First-principles data

With DFT (PBEsol), we obtain for an isolated Cu adatom on W(110) with 25% Pd in the top layer (remark: the same calculation in r2SCAN+rVV10 missed its lab check on metal adatoms; the added element's arrangement is assumed) an atomic adsorption energy with respect to the isolated atom (negative means binding) of -3.857 eV. Calculations on one W solute atom at a top-plane substitutional site of the Mo(321) stepped surface with rev-vdW-DF2 (remark: this method missed its lab check on pure metals) yield a reaction energy ΔE for host + W(s) → W-substituted host + Mo(s) of 0.31 eV and a segregation energy ΔE$_{seg}$ referenced to a like site 4.0 Å beneath the surface (negative values favour this site) of 0.31 eV. With detailed balance with unit sticking on rev-vdW-DF2, we obtain for Al(acac)I2 on the Al/Sc-terminated Al$_{3}$Sc(111) surface (acac: acetylacetonate) (remark: this method missed its lab check on binding energies) a log10 k$_{des}$ (s⁻¹) at 200 °C of -5.1, a log10 k$_{des}$ (s⁻¹) at 300 °C of -0.8 and a log10 k$_{des}$ (s⁻¹) at 400 °C of 2.1. With r2SCAN+rVV10, we obtain for a single Cu adatom on the Cu_0.75Au_0.25 surface alloy on Cu(111) (alloyed in the top layer only) (remark: this method missed its lab check on metal adatoms; the added element's arrangement is assumed) an atomic adsorption energy with respect to the isolated atom (negative means binding) of -3.135 eV. Calculations on the reaction aniline → NHPh* + H* (by N-H scission, opening one of the surface's Si-O bonds) on dried amorphous SiO2, with strained, exposed Si and 1.4 free OH per nm² (1.45 nm² cell) with r2SCAN+rVV10 (remark: this method missed its lab check on barriers; one patch of a glass that a learned potential made; the slab has a lower form) yield an activation energy E$_{a}$ referenced to the adsorbed state of 0.67 eV and a ΔE‡ relative to the separated reactants of -1.11 eV. Calculations on an O atom (bonded to 1 In, 1 Ga and 2 Zn; 3.66 Å from the defect) at an O vacancy (charge 0; the missing O was bonded to 1 In and 2 Zn; nearest metals Zn at 1.4 Å, In at 1.7 Å, Zn at 1.8 Å, In at 3.2 Å and Zn at 3.5 Å) in amorphous InGaZnO4 (cooled at 270 K/ps) with LAK on r2SCAN geometries (remark: such values missed their lab check; a learned potential made the glass; the structure isn't a minimum in HSE06) yield a C_Q (e²qQ/h) of ¹⁷O of -2.79 MHz. With vdW-DF2, we obtain for HCHO adsorbed on the Ru(0001)(2×2)-O surface with O in hcp hollows at 1/4 ML (coverage 0.99 × 10¹⁴ cm⁻², molecular state) a min. d(C–Ru), adsorbate C to surface Ru of 2.21 Å. Calculations on Br atom loss from gaseous LuBr$_{3}$ to form LuBr$_{2}$ with PBE0-D3(BJ)//ωB97X-D3(BJ) (remark: not checked against measurements) yield a ΔE$_{diss}$(0 K) of 4.49 eV.